Calculations on tetragonal Cu5YLa4 (P4/mmm, No. 123) with DFT-r2SCAN yield a wavelength at the reflectance minimum of 560 nm and a reflectance at the dip of 47 %.

With DFT-HSE06, we obtain for CsTlInH (Imm2) a theoretical E_gap of 0.00 eV.

With r2SCAN+rVV10 shifted to the HSE06 gap, we obtain for trigonal PuNaRbBr6 (P-31c, No. 163) an ordinary refractive index at 589 nm of 1.88 and a real part of the refractive index for E ∥ c at 589 nm of 1.84.

Calculations on tetragonal PdTa2Ti (P4mm, No. 99) with DFT-r2SCAN yield a Ti–Ta nearest-neighbor distance of 2.78 angstrom, a Ti–Pd nearest-neighbor distance of 2.79 angstrom and a Ta–Ta nearest-neighbor distance of 2.80 angstrom.